Crystal, Space group, Case, Method, Remark, Result
Ge1 Te5 Y6 (01-14) surface, P-3m1, -, r²SCAN, "on (01−14), next to Ge and Y", energy barrier for dissociating gaseous H2 on the surface (r²SCAN) 0.46 eV; energy barrier for H2 dissociation from the molecularly adsorbed state (r²SCAN) 0.65 eV; ETS for H2 dissociation in r2SCAN 0.46 eV; H2 dissociated-state energy with the fragments next to each other (r2SCAN meta-GGA) 0.30 eV
Lu2BiO2, I4/mmm, (103) surface, r²SCAN, "on (103), next to Lu and O", energy barrier for dissociating gaseous H2 on the surface (r²SCAN) 0.75 eV; energy barrier for H2 dissociation from the molecularly adsorbed state (r²SCAN) 0.86 eV; ETS for H2 dissociation in r2SCAN 0.75 eV
La1 Sb1 Se1 (001) surface, P4/nmm, -, r²SCAN, "on (001), next to La and Se", energy barrier for dissociating gaseous H2 on the surface (r²SCAN) 1.94 eV; energy barrier for H2 dissociation from the molecularly adsorbed state (r²SCAN) 2.05 eV; ETS for H2 dissociation in r2SCAN 1.94 eV; H2 dissociated-state energy with the fragments next to each other (r2SCAN meta-GGA) 1.93 eV
Hf5 Hg4 N4 (0001) surface, R-3m, -, r²SCAN, "on (0001), next to Hg", energy barrier for dissociating gaseous H2 on the surface (r²SCAN) 2 eV; H2 dissociated-state energy with the fragments next to each other (r2SCAN meta-GGA) 1.50 eV; ETS for H2 dissociation in r2SCAN 2.00 eV
half-Heusler MgNiSb (110) surface, -, -, r²SCAN, "on (110), nearest to Ni", energy barrier for dissociating gaseous H2 on the surface (r²SCAN) 0.04 eV
Cu5 Hf8 Pb2 (001) surface, I4/mmm, -, r²SCAN, "on the Hf side of (001), nearest to Hf", energy barrier for dissociating gaseous H2 on the surface (r²SCAN) 0.04 eV
O3 Rb1 W1 (211) surface, Pm-3m, -, r²SCAN, "on (211), next to O and Rb", energy barrier for dissociating gaseous H2 on the surface (r²SCAN) 0.66 eV; ETS for H2 dissociation in r2SCAN 0.66 eV
X2-YSO (001) surface, -, -, r²SCAN, "on (001), next to O and Y", energy barrier for dissociating gaseous H2 on the surface (r²SCAN) 0.17 eV; energy barrier for H2 dissociation from the molecularly adsorbed state (r²SCAN) 0.34 eV; ETS for H2 dissociation in r2SCAN 0.17 eV; H2 dissociated-state energy with the fragments next to each other (r2SCAN meta-GGA) -0.28 eV
F2 Li2 Mg5 N3 O5 Ti3 (001) surface, P4mm, -, r²SCAN, "on the first side of (001), next to Li", energy barrier for dissociating gaseous H2 on the surface (r²SCAN) 2.98 eV; H2 dissociated-state energy with the fragments next to each other (r2SCAN meta-GGA) 2.51 eV; ETS for H2 dissociation in r2SCAN 2.98 eV
Ge3 Se3 Y5 Zr1 (10-1) surface, Cm, -, r²SCAN, "on the second side of (10−1), next to Ge and Zr", energy barrier for dissociating gaseous H2 on the surface (r²SCAN) 0.1 eV; energy barrier for H2 dissociation from the molecularly adsorbed state (r²SCAN) 0.43 eV; ETS for H2 dissociation in r2SCAN 0.10 eV; H2 dissociated-state energy with the fragments next to each other (r2SCAN meta-GGA) 0.08 eV
Au1 In2 Pd1 Rh1 (001) surface, Pmc21, -, r²SCAN, "on the RhIn side of (001), nearest to Rh", energy barrier for dissociating gaseous H2 on the surface (r²SCAN) 0.12 eV
Bi4 Cs1 Ga1 Ta13 (001) surface, P2/m, -, r²SCAN, "on the first side of (001), next to Bi and Cs", energy barrier for dissociating gaseous H2 on the surface (r²SCAN) 1.57 eV; H2 dissociated-state energy with the fragments next to each other (r2SCAN meta-GGA) 0.98 eV; ETS for H2 dissociation in r2SCAN 1.57 eV
Hg7 Mg8 Zr1 (114) surface, Pmm2, -, r²SCAN, "on the second side of (114), with the saddle 0.12 eV below the gas", energy barrier for dissociating gaseous H2 on the surface (r²SCAN) 0 eV
Li2 Pt1 Si1 (111) surface, F-43m, -, r²SCAN, "on the second side of (111), next to Pt", energy barrier for dissociating gaseous H2 on the surface (r²SCAN) 0.61 eV; energy barrier for H2 dissociation from the molecularly adsorbed state (r²SCAN) 0.66 eV; ETS for H2 dissociation in r2SCAN 0.61 eV; H2 dissociated-state energy with the fragments next to each other (r2SCAN meta-GGA) -0.06 eV
Pt1 Te5 Y6 (01-14) surface, P-3m1, -, r²SCAN, "on (01−14), next to Y", energy barrier for dissociating gaseous H2 on the surface (r²SCAN) 0.1 eV; energy barrier for H2 dissociation from the molecularly adsorbed state (r²SCAN) 0.27 eV; ETS for H2 dissociation in r2SCAN 0.10 eV
Mg1 O1 Y1 (100) surface, Cmce, -, r²SCAN, "on the Y side of (100), nearest to Y", energy barrier for dissociating gaseous H2 on the surface (r²SCAN) 0.14 eV